First-principles data

Co on Si's site in 4H-SiC (P63mc) (4H polytype, charge -2, spin 3/2, on the hexagonal site of Si, about C3v symmetry, nucleus: Co with 4 C at 2.02 to 2.03 Å, part of the defect and with the most spin) was studied in HSE (remark: not checked against measurements), where its ⁵⁹Co NQCC equals -0.38 MHz.